First-principles data

- Hf₃SnO₈ in P2, #3: MACE-MPA-0 (machine-learned potential) ΔE_mix vs. Pbcn SnO₂ and Pbcn HfO₂ 20.30 meV/atom
- HfSnO₄ in Pnc2, #30: OFR2 (remark: doubtful: it includes the strain energy of another functional's geometry) ΔE_mix vs. Pbcn SnO₂ and Pbcn HfO₂ 14.23 meV/atom